First-principles data

Sr8AlRh3O16 (I-42m) | DFT-r2SCAN | average partial charge on strontium by Bader partitioning 1.59 e | average partial charge on aluminum by Bader partitioning 2.59 e | average partial charge on rhodium by Bader partitioning 1.65 e | average partial charge on oxygen by Bader partitioning -1.27 e